{"compound": "an isolated pair of neutral Te and I atoms", "system": "lowest electronic state found, head-on collision, by centre-of-mass energy", "method": "scalar-relativistic PBE0", "remark": "not checked against measurements", "apsis of the collision at 1000 eV [Å]": 0.747, "apsis of the collision at 3000 eV [Å]": 0.536}
{"compound": "free pair of neutral iron and ruthenium atoms", "system": "lowest state identified, atoms colliding head-on, vs. initial relative kinetic energy", "method": "scalar-relativistic CCSD(T)", "remark": "not checked against measurements; less sure, as one determinant describes the pair poorly", "apsis of the collision at 1 eV [Å]": 1.651, "apsis of the collision at 3 eV [Å]": 1.565, "apsis of the collision at 100 eV [Å]": 1.005}
{"compound": "free pair of neutral carbon and bismuth atoms", "system": "lowest state identified, atoms colliding head-on, vs. initial relative kinetic energy", "method": "scalar-relativistic LDA", "remark": "not checked against measurements", "apsis of the collision at 300 eV [Å]": 0.682, "apsis of the collision at 1000 eV [Å]": 0.4679, "apsis of the collision at 3000 eV [Å]": 0.3092}
{"compound": "free pair of neutral cobalt and arsenic atoms", "system": "lowest state identified, atoms colliding head-on, vs. initial relative kinetic energy", "method": "scalar-relativistic PBE0", "remark": "not checked against measurements", "apsis of the collision at 1 eV [Å]": 1.712, "apsis of the collision at 3 eV [Å]": 1.621, "apsis of the collision at 10 eV [Å]": 1.446, "apsis of the collision at 30 eV [Å]": 1.238, "apsis of the collision at 100 eV [Å]": 0.997, "apsis of the collision at 300 eV [Å]": 0.782}
{"compound": "free pair of neutral manganese and antimony atoms", "system": "lowest state identified, atoms colliding head-on, vs. initial relative kinetic energy", "method": "scalar-relativistic ωB97M-V", "remark": "not checked against measurements", "apsis of the collision at 1000 eV [Å]": 0.615, "apsis of the collision at 3000 eV [Å]": 0.4377}
{"compound": "free pair of neutral ruthenium and thallium atoms", "system": "lowest state identified, atoms colliding head-on, vs. initial relative kinetic energy", "method": "scalar-relativistic LDA", "remark": "not checked against measurements; lacks spin-orbit coupling, which matters here", "apsis of the collision at 1 eV [Å]": 1.974, "apsis of the collision at 3 eV [Å]": 1.894, "apsis of the collision at 10 eV [Å]": 1.728, "apsis of the collision at 30 eV [Å]": 1.511, "apsis of the collision at 100 eV [Å]": 1.239}
{"compound": "free pair of neutral oxygen and barium atoms", "system": "lowest state identified, atoms colliding head-on, vs. initial relative kinetic energy", "method": "scalar-relativistic PBE0", "remark": "not checked against measurements", "apsis of the collision at 1000 eV [Å]": 0.4767, "apsis of the collision at 3000 eV [Å]": 0.3117}
{"compound": "an isolated pair of neutral Co and Cd atoms", "system": "lowest electronic state found, head-on collision, by centre-of-mass energy", "method": "scalar-relativistic CCSD(T)", "remark": "not checked against measurements; less sure, as one determinant describes the pair poorly", "apsis of the collision at 30 eV [Å]": 1.378}
{"compound": "free pair of neutral vanadium and thallium atoms", "system": "lowest state identified, atoms colliding head-on, vs. initial relative kinetic energy", "method": "scalar-relativistic Hartree-Fock", "remark": "not checked against measurements; lacks spin-orbit coupling, which matters here", "apsis of the collision at 3 eV [Å]": 2.111, "apsis of the collision at 10 eV [Å]": 1.784, "apsis of the collision at 30 eV [Å]": 1.480, "apsis of the collision at 100 eV [Å]": 1.157}
{"compound": "an isolated pair of neutral Se and Kr atoms", "system": "lowest electronic state found, head-on collision, by centre-of-mass energy", "method": "scalar-relativistic r²SCAN", "remark": "not checked against measurements", "apsis of the collision at 1 eV [Å]": 2.465, "apsis of the collision at 3 eV [Å]": 1.981, "apsis of the collision at 10 eV [Å]": 1.679, "apsis of the collision at 30 eV [Å]": 1.413, "apsis of the collision at 100 eV [Å]": 1.113, "apsis of the collision at 300 eV [Å]": 0.846}
{"compound": "free pair of neutral silicon and lanthanum atoms", "system": "lowest state identified, atoms colliding head-on, vs. initial relative kinetic energy", "method": "scalar-relativistic r²SCAN", "remark": "not checked against measurements; r2SCAN's free La atom has a configuration that isn't the lowest in CCSD(T)", "apsis of the collision at 1 eV [Å]": 1.881, "apsis of the collision at 3 eV [Å]": 1.800, "apsis of the collision at 10 eV [Å]": 1.626, "apsis of the collision at 30 eV [Å]": 1.400, "apsis of the collision at 100 eV [Å]": 1.105}
{"compound": "free pair of neutral oxygen and silver atoms", "system": "lowest state identified, atoms colliding head-on, vs. initial relative kinetic energy", "method": "scalar-relativistic LDA", "remark": "not checked against measurements", "apsis of the collision at 1000 eV [Å]": 0.4543, "apsis of the collision at 3000 eV [Å]": 0.2947}
{"compound": "free pair of neutral carbon and lutetium atoms", "system": "lowest state identified, atoms colliding head-on, vs. initial relative kinetic energy", "method": "scalar-relativistic MP2", "remark": "not checked against measurements", "apsis of the collision at 1 eV [Å]": 1.454, "apsis of the collision at 30 eV [Å]": 1.043, "apsis of the collision at 100 eV [Å]": 0.829, "apsis of the collision at 300 eV [Å]": 0.632, "apsis of the collision at 1000 eV [Å]": 0.4331, "apsis of the collision at 3000 eV [Å]": 0.2871}
{"compound": "free pair of neutral boron and phosphorus atoms", "system": "lowest state identified, atoms colliding head-on, vs. initial relative kinetic energy", "method": "scalar-relativistic r²SCAN", "remark": "not checked against measurements", "apsis of the collision at 1000 eV [Å]": 0.2758, "apsis of the collision at 3000 eV [Å]": 0.1505}
{"compound": "an isolated pair of neutral Ru and Sn atoms", "system": "lowest electronic state found, head-on collision, by centre-of-mass energy", "method": "scalar-relativistic Hartree-Fock", "remark": "not checked against measurements", "apsis of the collision at 3000 eV [Å]": 0.509}
{"compound": "free pair of neutral krypton and platinum atoms", "system": "lowest state identified, atoms colliding head-on, vs. initial relative kinetic energy", "method": "scalar-relativistic ωB97M-V", "remark": "not checked against measurements", "apsis of the collision at 300 eV [Å]": 0.945, "apsis of the collision at 1000 eV [Å]": 0.701, "apsis of the collision at 3000 eV [Å]": 0.514}
{"compound": "an isolated pair of neutral Ar and Te atoms", "system": "lowest electronic state found, head-on collision, by centre-of-mass energy", "method": "scalar-relativistic PBE0", "remark": "not checked against measurements", "apsis of the collision at 1 eV [Å]": 2.555, "apsis of the collision at 3 eV [Å]": 2.067, "apsis of the collision at 10 eV [Å]": 1.732, "apsis of the collision at 30 eV [Å]": 1.452, "apsis of the collision at 100 eV [Å]": 1.141, "apsis of the collision at 300 eV [Å]": 0.852}
{"compound": "free pair of neutral neon and germanium atoms", "system": "lowest state identified, atoms colliding head-on, vs. initial relative kinetic energy", "method": "scalar-relativistic PBE0", "remark": "not checked against measurements", "apsis of the collision at 1000 eV [Å]": 0.4294, "apsis of the collision at 3000 eV [Å]": 0.2818}
{"compound": "free pair of neutral rhodium and indium atoms", "system": "lowest state identified, atoms colliding head-on, vs. initial relative kinetic energy", "method": "scalar-relativistic Hartree-Fock", "remark": "not checked against measurements", "apsis of the collision at 3000 eV [Å]": 0.509}
{"compound": "an isolated pair of neutral Nb and Tc atoms", "system": "lowest electronic state found, head-on collision, by centre-of-mass energy", "method": "scalar-relativistic CCSD(T)", "remark": "not checked against measurements; less sure, as one determinant describes the pair poorly", "apsis of the collision at 1 eV [Å]": 1.572, "apsis of the collision at 3 eV [Å]": 1.535, "apsis of the collision at 10 eV [Å]": 1.447, "apsis of the collision at 30 eV [Å]": 1.309, "apsis of the collision at 100 eV [Å]": 1.105}
{"compound": "free pair of neutral neon and zinc atoms", "system": "lowest state identified, atoms colliding head-on, vs. initial relative kinetic energy", "method": "scalar-relativistic ωB97M-V", "remark": "not checked against measurements", "apsis of the collision at 1 eV [Å]": 1.987, "apsis of the collision at 3 eV [Å]": 1.646, "apsis of the collision at 10 eV [Å]": 1.336, "apsis of the collision at 30 eV [Å]": 1.097, "apsis of the collision at 100 eV [Å]": 0.853, "apsis of the collision at 300 eV [Å]": 0.623}
{"compound": "free pair of neutral palladium and cesium atoms", "system": "lowest state identified, atoms colliding head-on, vs. initial relative kinetic energy", "method": "scalar-relativistic ωB97M-V", "remark": "not checked against measurements", "apsis of the collision at 1 eV [Å]": 2.027, "apsis of the collision at 3 eV [Å]": 1.907, "apsis of the collision at 10 eV [Å]": 1.711, "apsis of the collision at 30 eV [Å]": 1.488, "apsis of the collision at 100 eV [Å]": 1.223, "apsis of the collision at 300 eV [Å]": 0.986}
{"compound": "free pair of neutral strontium and xenon atoms", "system": "lowest state identified, atoms colliding head-on, vs. initial relative kinetic energy", "method": "scalar-relativistic PBE0", "remark": "not checked against measurements", "apsis of the collision at 1000 eV [Å]": 0.704, "apsis of the collision at 3000 eV [Å]": 0.4963}
{"compound": "free pair of neutral oxygen and molybdenum atoms", "system": "lowest state identified, atoms colliding head-on, vs. initial relative kinetic energy", "method": "scalar-relativistic LDA", "remark": "not checked against measurements", "apsis of the collision at 1 eV [Å]": 1.253, "apsis of the collision at 3 eV [Å]": 1.222, "apsis of the collision at 10 eV [Å]": 1.141, "apsis of the collision at 30 eV [Å]": 1.009, "apsis of the collision at 100 eV [Å]": 0.821, "apsis of the collision at 300 eV [Å]": 0.640}